First-principles data

formula & symmetry & method & net magnetic moment μ [μ_B/atom] \\
\hline
rhombohedral BaCd3LiP3 & R3m & r2SCAN+rVV10 & 0.0 \\
orthorhombic AgLi3S2 & Ibam & HSE & 0.0 \\